{"formula": "Mn at the Ir/β-Si3N4 coincidence phase boundary, (111) plane of Ir against (0001) plane of β-Si3N4", "case": "most favorable segregation site, 1 solute per 1.60 nm², supercell with 25:3 surface cells, rotation angle 30°, in-plane strains in Si3N4 of 3.2% and 3.2%", "xc": "r2SCAN", "remark": "an idealized interface, with no sites tried inside the Si3N4", "shortest Mn–N interatomic distance involving the solute [angstrom]": 2.23, "shortest Mn–Ir interatomic distance involving the solute [angstrom]": 2.61, "Bader charge of solute Mn [e]": 1.11, "Hirshfeld magnetic moment of the Mn solute [μB]": 3.97, "Voronoi atomic volume of segregated Mn [Å3]": 16.1}
{"formula": "Mn segregant at the N-terminated Cu(111)/WC-type TaN(0001) coincidence interface", "case": "most favorable segregation site, 1 solute per 0.66 nm², supercell with 4:3 surface cells, rotation angle 30°, in-plane strains in TaN of -0.6% and -0.6%", "xc": "r2SCAN", "remark": "an idealized interface, with no sites tried inside the TaN", "shortest Mn–N interatomic distance involving the solute [angstrom]": 2.01, "shortest Mn–Cu interatomic distance involving the solute [angstrom]": 2.56, "Bader charge of solute Mn [e]": 1.02, "Hirshfeld magnetic moment of the Mn solute [μB]": 3.67, "Voronoi atomic volume of segregated Mn [Å3]": 11.0}